| Crystal | Space group | System | Theory | Remark | Enthalpy of formation [eV per atom] |
|---|---|---|---|---|---|
| SrCdC2N4 | R-3m | 2 + 2 superlattice | PET-OMat-S (machine-learned potential) | - | -0.45 |
| NaLa2TlTe4 | P2/m | - | PBEsol | - | -1.22 |
| monoclinic Be2Mg2Se3S | #8 | - | WC | doubtful: it includes the strain energy of another functional's geometry | -1.02 |
| orthorhombic CaSn2 | #63 | - | AM05 | doubtful: it includes the strain energy of another functional's geometry | -0.46 |